First-principles data

At the HSE06 level, Fe2Au5Si (Pbam) (remark: not the ground state) shows an atomic volume of 16.4 Å^3/atom. At the r²SCAN level, Ag7Sn (Fmmm) shows a bulk elastic modulus of 96 GPa. According to MGGAC, C5FeO5 (C2/c) has an electron effective mass of 3.25 m0. According to HSE06, TaZn2 (Fd-3m) has an electronic density of states near the Fermi level (within about 0.2 eV) of 0.330 states/eV per atom, an arithmetic mean of the Voigt and Reuss shear moduli of 102.6 GPa, a Hill-averaged Young's modulus of 253.3 GPa, a C11 of 302.9 GPa, a C12 of 86.46 GPa and a C44 of 99.10 GPa. According to PET-OMat-S (machine-learned potential), NiPd3 (Cmmm) has a softest optical mode frequency at q = 0 (negative if unstable) of 66.52 1/cm. At the r²SCAN level, KAlBiH (P3m1) shows an atomic volume of 26.3 Å^3/atom. According to r²SCAN, CoIn (Pm-3m) has a theoretical electronic band gap of 0.00 eV. According to HSE06, Gd2CN2O2 (P-3m1) (on the lattice of Nd2CN2O2) has a highest spin magnetic moment among all atomic sites of 6.848 Bohr magnetons. At the GGA-PBEsol level, MgCdGe (F-43m) shows an arithmetic mean of the Voigt and Reuss shear moduli of 22.28 GPa, a Hill-averaged Young's modulus of 58.80 GPa, a C11 of 84.46 GPa, a C12 of 39.17 GPa, a C44 of 22.05 GPa and a ν_H of 0.319. According to GGA-PBEsol, CrGeF4 (C2/c) (remark: not the ground state) has a mean bond length between the Cr site and its 6 nearest neighbours of 2.115 Å. At the AM05 level, Y5CSe4 (I4/m) shows an electronic density of states near the Fermi level (within about 0.2 eV) of 0.450 states/eV per atom. At the HISS level, MgCoNi3O8 (R-3m) (+3% biaxial strain parallel to (11-20), zero out-of-plane strain) (remark: doubtful: the cells may differ in a second way, such as a distortion that only some of them made, so their differences needn't come from the stated change) shows an electronic density of states near the Fermi level (within about 0.4 eV) of 0.321 states/eV per atom, a strain-induced change in total energy of 10.45 meV/atom and an average in-plane normal stress (+ tensile, − compressive) of 7.399 GPa. According to HSE06, Mg6ZnAl (P4/mmm) has a theoretical electronic band gap of 0.00 eV. At the LDA level, NpSb2 (P4/nmm) (remark: not the ground state) shows a formation energy of -0.02 eV atom⁻¹. According to HSEsol, Zr3TiS8 (R-3m) (at 1 GPa) has a theoretical minimum vertical band gap of 1.039 eV. At the HSE06 level, Cs2MgGeS4 (I-42m) shows an electron effective mass of 0.37 m0. According to LDA, CBr3F3Ge (C2/m) (at 2 GPa) has a theoretical electronic band gap of 3.15 eV. At the GGA-PBEsol level, Li3RhH6 (C2/m) shows a formation energy of -0.44 eV atom⁻¹. At the GLLB-SC level, Pb2CaB6O12 (R-3) (ε_biax = -2.25% in the (0001) plane) shows a m_h* (harmonic average over directions) of 1.914 m0. According to LDA, C6H14Cl4CoP2 (P21/c) has a theoretical electronic band gap of 0.62 eV. At the GGA-PBEsol level, Nb3Ru4Ti (I4/mmm) shows an atomic volume of 15.2 Å^3/atom. At the Stillinger-Weber (force field) level, ordered HgSe0.75Te0.25 (R3m) shows an arithmetic mean of the Voigt and Reuss shear moduli of 16.81 GPa, a Hill-averaged Young's modulus of 45.18 GPa, a C11 of 71.36 GPa, a C12 of 36.76 GPa, a C13 of 34.94 GPa and a C33 of 77.05 GPa. At the GAM level, CdHg2S2Se (Cmc2_1) (at a pressure of 4.5 GPa) shows an atomic volume of 26.7 Å^3/atom. At the r²SCAN level, Mg2SbPO6 (Cmcm) shows an atomic volume of 12.1 Å^3/atom.